Computed values

TPSS predicts that TiZr$_{2}$Hf$_{2}$O$_{10}$ in R3m has a computed band gap E$_{g}$ of 2.11 eV.